Q: What does HSE06 give for Mo3Ta2Nb (Amm2, no. 38)?
A: The mean density of states in a window of roughly ±0.2 eV centred on E_F is 0.567 states/eV per atom.

Task: estimate the PBEsol result for Cu2GeTe3 (Imm2, no. 44) (-2.25% strain applied along the [001] axis).
Answer: mean density of states in a window of roughly ±0.2 eV centred on E_F 0.185 states/eV per atom, energy difference ΔE with respect to the unstrained lattice 1.563 meV atom⁻¹ and tension-positive uniaxial stress -0.811 GPa

Q: What does r2SCAN give for Cu6Mg2B (Fm-3m, no. 225)?
A: The mean density of states in a window of roughly ±0.2 eV centred on E_F is 0.249 states/eV per atom.

Task: estimate the r2SCAN+rVV10 result for SnCdTe2 (R-3m, no. 166).
Answer: mean density of states in a window of roughly ±0.2 eV centred on E_F 0.142 states/eV per atom

Q: What does vdW-DF-C09 give for In2Pd3 (I4/mmm, no. 139)?
A: The mean density of states in a window of roughly ±0.2 eV centred on E_F is 0.344 states/eV per atom.

Q: What does HSE12 give for AgAuLaGe2 (I-4m2, no. 119)?
A: The mean density of states in a window of roughly ±0.2 eV centred on E_F is 0.206 states/eV per atom.

Task: estimate the MVS result for Al3Pt2 (P-3m1, no. 164).
Answer: mean density of states in a window of roughly ±0.2 eV centred on E_F 0.164 states/eV per atom

Task: estimate the PBEsol+SOC result for Mo3V (Fm-3m, no. 225) (at the lattice parameters of NbMo3).
Answer: mean density of states in a window of roughly ±0.2 eV centred on E_F 0.561 states/eV per atom and average v_F 5.979 10⁵ m/s

Task: estimate the LDA result for ZnCuNiY (R3m, no. 160).
Answer: mean density of states in a window of roughly ±0.2 eV centred on E_F 0.553 states/eV per atom and average v_F 5.181 10⁵ m/s

Task: estimate the LDA+SOC result for VSe4 (P4/mcc).
Answer: mean density of states in a window of roughly ±0.2 eV centred on E_F 0.336 states/eV per atom

Task: estimate the r2SCAN+SOC result for MnTa (Pm-3m, no. 221).
Answer: mean density of states in a window of roughly ±0.2 eV centred on E_F 0.225 states/eV per atom

Q: What does WC give for Ga2NiSe4 (I-4, no. 82)?
A: The mean density of states in a window of roughly ±0.2 eV centred on E_F is 0.687 states/eV per atom, the DOS spin polarization near E_F is -35.16 % and the largest local spin magnetic moment μ_spin is 0.828 μB.

Q: What does optB88-vdW give for K3AgTe (P63/m) (remark: doubtful)?
A: The mean density of states in a window of roughly ±0.2 eV centred on E_F is 0.385 states/eV per atom.

Task: estimate the LDA result for NbWSSe3 (P3m1) (-0.8% biaxial strain in the (0001) plane).
Answer: mean density of states in a window of roughly ±0.2 eV centred on E_F 0.504 states/eV per atom

Task: estimate the SCAN+rVV10 result for La3Ga2 (I4/mmm) (-3% biaxial strain in the (001) plane).
Answer: mean density of states in a window of roughly ±0.2 eV centred on E_F 0.994 states/eV per atom, energy difference ΔE with respect to the unstrained lattice 6.718 meV atom⁻¹ and average in-plane stress (tensile positive) -0.977 GPa

Q: What does MS-B86bl give for C11b PdTi2 ((100)-plane biaxial strain: -3%)?
A: The mean density of states in a window of roughly ±0.2 eV centred on E_F is 0.646 states/eV per atom, the average v_F is 4.081 10⁵ m/s, the energy difference ΔE with respect to the unstrained lattice is 22.20 meV atom⁻¹ and the average in-plane stress (tensile positive) is -7.067 GPa.